Compound, Case, Functional, Remark, "Spectral centroid Ec of the O K-edge absorption over 528–548 eV at 1 eV broadening, calibrated using the measured ZnO peak and averaged over the 5 sites with 2 Ga + 1 Zn coordination [eV]", "Spectral centroid Ec of the O K-edge absorption over 528–548 eV at 1 eV broadening, calibrated using the measured ZnO peak and averaged over the 5 sites with 2 In + 1 Ga coordination [eV]", "Spectral centroid Ec of the O K-edge absorption over 528–548 eV at 1 eV broadening, calibrated using the measured ZnO peak and averaged over the 4 sites with 1 In + 2 Ga coordination [eV]", "O K-edge XAS centroid (528–548 eV, 1 eV broadening, calibrated to the measured ZnO peak, averaged over the 7 O sites bonded to 1 In, 1 Ga and 1 Zn) [eV]", "O K-edge onset shift relative to the same atom without the defect, averaged over 32 sites [eV]", "Edge-onset shift ΔE in the O K-edge absorption spectrum versus the same atom in the defect-free host, lowest of 32 sites [eV]"
"a-InGaZnO4 (low density, 5.53 g/cc)", O atom (of those within 4 Å) whose 1s level changes most at an O vacancy (charge 0), LAK with a full core hole on r²SCAN geometries, such values missed their lab check; a learned potential made the glass; some sites may ionize in a larger cell; some sites include a lasting rearrangement of the glass, 538.71, 538.32, 538.64, 538.58, -0.29, -1.27